Computed values

| compound | symmetry | functional | result |
|---|---|---|---|
| lithium iron(III) diphosphate | P21, #4 | r2SCAN+U | rms displacement at 298 K (Li, a) 0.123 Å; rms displacement at 298 K (Li, b) 0.110 Å; rms displacement at 298 K (Li, c) 0.122 Å; rms displacement at 298 K (Fe, a) 0.071 Å; rms displacement at 298 K (Fe, b) 0.069 Å; rms displacement at 298 K (Fe, c) 0.073 Å |
| Cu2CdSiTe2S2 | Fmm2 | DFT (r2SCAN) | rms displacement at 298 K (Cu, a) 0.134 Å; rms displacement at 298 K (Cu, b) 0.137 Å; rms displacement at 298 K (Cu, c) 0.138 Å; rms displacement at 298 K (Cd, a) 0.144 Å; rms displacement at 298 K (Cd, b) 0.124 Å; rms displacement at 298 K (Cd, c) 0.142 Å |
| GeSe2Sr | Pmc21, #26 | r2SCAN+rVV10 | rms displacement at 298 K (Se, a) 0.100 Å; rms displacement at 298 K (Se, b) 0.105 Å; rms displacement at 298 K (Se, c) 0.101 Å |
| Ag2CdSe2SiTe2 | C2, #5 | r2SCAN+rVV10 | rms displacement at 298 K (Ag, a) 0.208 Å; rms displacement at 298 K (Ag, b) 0.222 Å; rms displacement at 298 K (Ag, c) 0.207 Å; rms displacement at 298 K (Cd, a) 0.177 Å; rms displacement at 298 K (Cd, b) 0.154 Å; rms displacement at 298 K (Cd, c) 0.155 Å |
| C4HgN4Se4Zn | I-4, #82 | DFT (r2SCAN) | rms displacement at 298 K (N, c) 0.220 Å; rms displacement at 298 K (N, perpendicular to c) 0.203 Å; rms displacement at 298 K (Se, c) 0.198 Å; rms displacement at 298 K (Se, perpendicular to c) 0.190 Å |
| MgSiAsP | I212121 | DFT (r2SCAN) | rms displacement at 298 K (As, a) 0.087 Å; rms displacement at 298 K (As, b) 0.088 Å; rms displacement at 298 K (As, c) 0.095 Å; rms displacement at 298 K (P, a) 0.088 Å; rms displacement at 298 K (P, b) 0.085 Å; rms displacement at 298 K (P, c) 0.095 Å |
| Ba3S7V2 | P63, #173 | r2SCAN+rVV10 | rms displacement at 298 K (Ba, c) 0.137 Å; rms displacement at 298 K (Ba, perpendicular to c) 0.114 Å; rms displacement at 298 K (V, c) 0.089 Å; rms displacement at 298 K (V, perpendicular to c) 0.101 Å; rms displacement at 298 K (S, c) 0.118 Å; rms displacement at 298 K (S, perpendicular to c) 0.117 Å |
| Cu2S2Se2SiZn | C2, #5 | DFT (r2SCAN) | rms displacement at 298 K (Si, a) 0.083 Å; rms displacement at 298 K (Si, b) 0.084 Å; rms displacement at 298 K (Si, c) 0.084 Å; rms displacement at 298 K (Se, a) 0.092 Å; rms displacement at 298 K (Se, b) 0.091 Å; rms displacement at 298 K (Se, c) 0.091 Å |
| CaBiO3 | R3 | DFT (r2SCAN) | rms displacement at 298 K (Ca, c) 0.090 Å; rms displacement at 298 K (Bi, c) 0.072 Å; rms displacement at 298 K (O, perpendicular to c) 0.092 Å |
| AlGaMgSe3Te | P1, #1 | r2SCAN+rVV10 | rms displacement at 298 K (Se, a) 0.110 Å; rms displacement at 298 K (Se, b) 0.110 Å; rms displacement at 298 K (Se, c) 0.105 Å |
| GaInSe3TeZn | P1, #1 | r2SCAN+rVV10 | rms displacement at 298 K (Se, a) 0.110 Å; rms displacement at 298 K (Se, b) 0.111 Å; rms displacement at 298 K (Se, c) 0.104 Å |
| MgMn2O6Sn | R3, #146 | r2SCAN+U | rms displacement at 298 K (Mg, c) 0.074 Å; rms displacement at 298 K (Mg, perpendicular to c) 0.073 Å; rms displacement at 298 K (Mn, c) 0.067 Å; rms displacement at 298 K (Mn, perpendicular to c) 0.063 Å; rms displacement at 298 K (Sn, c) 0.062 Å; rms displacement at 298 K (Sn, perpendicular to c) 0.056 Å |
| As3Be2PSn2 | C2, #5 | DFT (r2SCAN) | rms displacement at 298 K (Be, a) 0.094 Å; rms displacement at 298 K (Be, b) 0.096 Å; rms displacement at 298 K (Be, c) 0.096 Å; rms displacement at 298 K (Sn, a) 0.085 Å; rms displacement at 298 K (Sn, b) 0.084 Å; rms displacement at 298 K (Sn, c) 0.084 Å |
| Ag2MnS6Sb2 | C2/m, #12 | DFT (r2SCAN) | rms displacement at 298 K (Sb, c) 0.109 Å; rms displacement at 298 K (S, c) 0.112 Å |
| iodine oxytrifluoride | P212121, #19 | r2SCAN+rVV10 | rms displacement at 298 K (I, a) 0.110 Å; rms displacement at 298 K (I, b) 0.108 Å; rms displacement at 298 K (I, c) 0.116 Å; rms displacement at 298 K (O, a) 0.124 Å; rms displacement at 298 K (O, b) 0.119 Å; rms displacement at 298 K (O, c) 0.167 Å |
| AgCr2O8Y | I-4m2, #119 | DFT (r2SCAN) | rms displacement at 298 K (Ag, c) 0.097 Å; rms displacement at 298 K (Ag, perpendicular to c) 0.113 Å; rms displacement at 298 K (Y, c) 0.072 Å; rms displacement at 298 K (Y, perpendicular to c) 0.085 Å; rms displacement at 298 K (Cr, c) 0.074 Å; rms displacement at 298 K (Cr, perpendicular to c) 0.090 Å |
| S4Sn3Sr | Pm, #6 | r2SCAN+rVV10 | rms displacement at 298 K (S, a) 0.115 Å; rms displacement at 298 K (S, b) 0.100 Å; rms displacement at 298 K (S, c) 0.108 Å |
| cupric fluoborate | C2/m, #12 | r2SCAN+rVV10 | rms displacement at 298 K (F, a) 0.151 Å; rms displacement at 298 K (F, b) 0.182 Å; rms displacement at 298 K (F, c) 0.152 Å |
| thallous arsenate | P63, #173 | DFT (r2SCAN) | rms displacement at 298 K (Tl, c) 0.168 Å; rms displacement at 298 K (Tl, perpendicular to c) 0.159 Å; rms displacement at 298 K (As, c) 0.118 Å; rms displacement at 298 K (As, perpendicular to c) 0.135 Å; rms displacement at 298 K (O, c) 0.157 Å; rms displacement at 298 K (O, perpendicular to c) 0.170 Å |
| SrGeS2 | Pm | DFT (r2SCAN) | rms displacement at 298 K (S, a) 0.109 Å; rms displacement at 298 K (S, b) 0.103 Å; rms displacement at 298 K (S, c) 0.094 Å |
| AgScSe2 | P212121, #19 | DFT (r2SCAN) | rms displacement at 298 K (Ag, a) 0.245 Å; rms displacement at 298 K (Ag, b) 0.128 Å; rms displacement at 298 K (Ag, c) 0.155 Å; rms displacement at 298 K (Sc, a) 0.098 Å; rms displacement at 298 K (Sc, b) 0.110 Å; rms displacement at 298 K (Sc, c) 0.104 Å |
| AgGaS3Zn | Cm, #8 | DFT (r2SCAN) | rms displacement at 298 K (Ag, a) 0.147 Å; rms displacement at 298 K (Ag, b) 0.180 Å; rms displacement at 298 K (Ag, c) 0.139 Å; rms displacement at 298 K (Zn, a) 0.119 Å; rms displacement at 298 K (Zn, b) 0.112 Å; rms displacement at 298 K (Zn, c) 0.117 Å |
| Ag2BaS4V | I222, #23 | DFT (r2SCAN) | rms displacement at 298 K (Ag, a) 0.168 Å; rms displacement at 298 K (Ag, b) 0.179 Å; rms displacement at 298 K (Ag, c) 0.193 Å; rms displacement at 298 K (Ba, a) 0.136 Å; rms displacement at 298 K (Ba, b) 0.127 Å; rms displacement at 298 K (Ba, c) 0.114 Å |
| CuNi2TeO6 | P1 | r2SCAN+U | rms displacement at 298 K (Te, a) 0.053 Å; rms displacement at 298 K (Te, b) 0.054 Å; rms displacement at 298 K (Te, c) 0.054 Å; rms displacement at 298 K (O, a) 0.072 Å; rms displacement at 298 K (O, b) 0.071 Å; rms displacement at 298 K (O, c) 0.074 Å |